First-principles data

r2SCAN+rVV10 gives a free-standing (101) film of 3 cation layers cut from rutile (P42/mnm) TiO2 (bare) (remark: not checked against measurements) a surface stress along the cell's 4.58 Å edge (positive if tensile) of 0.70 N/m, a surface stress perpendicular to the cell's 4.58 Å edge (positive if tensile) of 0.69 N/m and a magnitude of the shear surface stress along the cell's 4.58 Å edge of 0.04 N/m.